Calculated properties

| compound | symmetry | system | theory | remark | result |
|---|---|---|---|---|---|
| α-quartz SiO2 | P3221, #154 | potassium-zirconium pair (K_i–Zr_Si), charge 0, spin 1/2, about C1 symmetry, nucleus: Zr with 4 O at 1.98 to 2.03 Å, part of the defect and with the most spin | DD-PBE0 on HSE06 geometries | not checked against measurements; this charge is never the stable one | C_Q(⁹¹Zr) -68.4 MHz |
| baddeleyite (ZrO2) | - | niobium-chlorine pair (Nb_Zr–Cl_O), charge -1, spin 1/2, on the O site with 3 Zr at a mean 2.09 Å, about C1 symmetry, nucleus: Zr with 7 O at 2.06 to 2.30 Å, 3.4 Å from the atom with the most spin | DD-PBE0 on HSE06 geometries | not checked against measurements; the sign means little, as η is near 1 | C_Q(⁹¹Zr) -22.9 MHz |
| ZrSiO4 | I41/amd | vacancy of O next to interstitial H, charge 0, spin 1/2, about Cs symmetry, nucleus: Zr with 7 O at 2.14 to 2.29 Å, with the most spin | HSE06 | not checked against measurements; this charge is never the stable one | C_Q(⁹¹Zr) 13.0 MHz; EFG asymmetry parameter η 0.73 |
| cubic Y2O3 | Ia-3 | Zr on Y's site next to interstitial O, charge 0, spin 1/2, on the Y site with 6 O at a mean 2.28 Å, about C1 symmetry, nucleus: Zr with 7 O at 2.12 to 2.25 Å, part of the defect, 2.12 Å from the atom with the most spin | PBEsol on HSE06 geometries | this charge is never the stable one; the sign means little, as η is near 1 | C_Q(⁹¹Zr) -18.4 MHz |
| HfZrO4 (hafnium zirconium oxide) | Pc, #7 | scandium-lanthanum pair (Sc_Hf–La_Hf), polar orthorhombic phase, Hf and Zr in alternate (001) planes, charge -1, spin 1/2, about C1 symmetry, nucleus: Zr with 7 O at 2.03 to 2.30 Å, 3.96 Å from the atom with the most spin | HSE06 | this charge is never the stable one | C_Q(⁹¹Zr) 23.8 MHz; EFG asymmetry parameter η 0.33; atomic spin population (Voronoi partitioning) 0.009 electrons; atomic s spin population ρ_s (PAW sphere) 0.003 electrons; p-orbital spin population in the atom's PAW sphere 0.003 electrons; atomic d spin population ρ_d (PAW sphere) 0.003 electrons |
| AlN (aluminum nitride) | - | zirconium-hafnium pair (Zr_Al–Hf_Al), charge -1, spin 1/2, about Cs symmetry, nucleus: Zr with 5 N at 2.11 to 2.67 Å, part of the defect and with the most spin | HSE06 | not checked against measurements; the sign means little, as η is near 1 | C_Q(⁹¹Zr) 26.9 MHz; EFG asymmetry parameter η 0.95 |
| α-Al2O3 | R-3c, #167 | zirconium-silicon pair (Zr_Al–Si_Al), charge -1, spin 1/2, about C1 symmetry, nucleus: Zr with 6 O at 2.10 to 2.23 Å, part of the defect and with the most spin | PBEsol on HSE06 geometries | not checked against measurements; this charge is never the stable one | C_Q(⁹¹Zr) 25.5 MHz |
| m-HfO2 | - | nitrogen-zirconium pair (N_i–Zr_Hf), charge 0, spin 1/2, about C1 symmetry, nucleus: Zr with 7 O at 2.05 to 2.32 Å and 1 N at 2.73 Å, part of the defect, 2.73 Å from the atom with the most spin | r2SCAN on HSE06 geometries | this charge is never the stable one | C_Q(⁹¹Zr) -40.3 MHz; atomic spin population (Voronoi partitioning) 0.005 electrons |